DFT results

crystal; space group; method; magnetic moment per atom [μB/atom]
Na2Rh12Ge7; P-6; r²SCAN; 0.0